First-principles data

formula; symmetry; functional; result
RuTaSrAs₂; I4̄m2; r2SCAN; resistivity times mean free path along worst axis 87.0 ×10⁻¹⁶ Ω m²
KDy(CO3)2; C2/c; r2SCAN; "electrons per atom (filled shells, O 2p) 4.8; band centre from the valence band top (filled shells, O 2p) -3.10 eV"
SrAg10Zn2; Fmmm; r2SCAN; "interband ε2 (0.5 eV) 113; interband ε2 (0.75 eV) 66; interband ε2 (1 eV) 43; interband ε2 (1.25 eV) 30; interband ε2 (1.5 eV) 17; interband ε2 (2 eV) 7.0"
Ir₃Hf₂Si; R3̄m; r2SCAN; bulk modulus 252 GPa